Simulation summary

RuCo3Si8 [Fmmm, #69], neutral missing Co atom (site 1 of 2), 24-atom cell | HISS | DOS within ~0.4 eV of EF: 0.267 states/eV per atom
Hf4GaC3 [P6_3/mmc, #194] | r2SCAN meta-GGA | DOS within ~0.4 eV of EF: 0.178 states/eV per atom
NiAg8In5 [Pm], neutral Ni-on-Ag antisite (site 7 of 8), 28-atom cell | DFT (PBEsol) | DOS within ~0.4 eV of EF: 0.380 states/eV per atom
SrMg9Y2 [R-3m, #166], neutral Mg antisite on the Y site, 48-atom cell | r²SCAN+SOC | DOS within ~0.4 eV of EF: 0.699 states/eV per atom
Co2Ni3Al2 [C2/m, #12], neutral O interstitial defect, 28-atom cell | BEEF-vdW | DOS within ~0.4 eV of EF: 0.840 states/eV per atom | degree of spin polarisation around EF: -39.93 % | total magnetization of the cell: 11.85 Bohr magnetons | largest single-site spin moment (m_max): 1.443 Bohr magnetons
CaAg11Zn [P-1] | HSE06 hybrid DFT | DOS within ~0.4 eV of EF: 0.269 states/eV per atom
Pt2Si3 [P6_3/mmc, #194] | DFT (PBEsol) | DOS within ~0.4 eV of EF: 0.294 states/eV per atom
Cr4Cu2CN [Pmm2] | DFT-LDA (remark: doubtful: the average over energy may be far from the value at the Fermi level itself, and can even change the other way) | DOS within ~0.4 eV of EF: 0.853 states/eV per atom
Sn5Ge4Si [Cm, #8] | HSE12s | DOS within ~0.4 eV of EF: 0.018 states/eV per atom
BaPtPd2Ga4 [R-3m, #166], Ga-site Al (13-fold site), 1 in 16 | r2SCAN meta-GGA | DOS within ~0.4 eV of EF: 0.350 states/eV per atom
W3Au [Pm-3n, #223] | optB86b-vdW | DOS within ~0.4 eV of EF: 0.699 states/eV per atom
L12 FePd3 [Pm-3m] | GAM | DOS within ~0.4 eV of EF: 1.014 states/eV per atom | degree of spin polarisation around EF: -59.06 % | largest single-site spin moment (m_max): 3.473 Bohr magnetons | E_MAE (easy axis > 0): 0.000 meV/atom | K_MCA (> 0 for an easy axis): 0.000 MJ/m³ | orbital magnetic moment of the most magnetic element: 0.082 Bohr magnetons; vs experiment: ordered moment 2.73 μB (AuCu3 type, for Fe, literature value, atomic order possibly incomplete)